crystal	symmetry	case	theory	remark	result
AlCo3Si5	C2/c	(100) slab, 11.4 Å film	HSEsol	-	DOS within ~0.2 eV of E_F 0.288 states/eV per atom
PdPtZn4	C2/m	(100) slab, 16.2 Å film	HISS	-	DOS within ~0.2 eV of E_F 0.231 states/eV per atom
HfN4NbZr2	R-3m	(11-20) slab, 8.0 Å film	PBEsol	-	DOS within ~0.2 eV of E_F 0.551 states/eV per atom
Cu3Ni2Y2	C2/m	-	PBEsol	-	DOS within ~0.2 eV of E_F 0.574 states/eV per atom; polycrystalline shear modulus in the Voigt-Reuss-Hill approximation 37.41 GPa; Young's modulus (Voigt–Reuss–Hill average) 100.7 GPa; ν_VRH 0.346; longitudinal wave velocity of the polycrystalline aggregate 4.657 km/s; transverse elastic wave velocity in the polycrystal 2.257 km/s
Ag5Au	P4/mmm	(101) slab, 11.2 Å film	HSE06	doubtful	DOS within ~0.2 eV of E_F 0.257 states/eV per atom
AgBa2Cu	R3m	(11-20) slab, 9.2 Å film	HSE06	-	DOS within ~0.2 eV of E_F 0.562 states/eV per atom
AuCaPtSr	F-43m	-	TM	-	DOS within ~0.2 eV of E_F 0.476 states/eV per atom; Fermi velocity averaged over the Fermi surface 6.751 10⁵ m/s
Hf2N4NbZr	I-4m2	(100) slab, 11.2 Å film	PBEsol	-	DOS within ~0.2 eV of E_F 0.348 states/eV per atom